DFT results

r2SCAN+D3(BJ)-ATM run on Sr2GeO4 (P2_1/m), P = 4 GPa finished: average volume per atom = 14.6 A^3/atom
LDA run on LuTlSe2 (R-3m) finished: average volume per atom = 25.7 A^3/atom